DFT results

r2SCAN+SOC run on Sc3SiTeSe (space group Imm2) finished: theoretical band gap = 0.0 eV
mBJ run on Ga3AlP2N2 (space group Pm) finished: theoretical band gap = 1.1 eV